LaZnSbO (P4/nmm), carriers: both by HSE06 with spin-orbit coupling where it matters, over all directions → effective mass of electrons 0.19 m_0
CaGa₂Si₂As₂ (R3̄m) by r²SCAN+rVV10, without spin-orbit coupling, over all directions → effective mass of electrons 0.30 m_0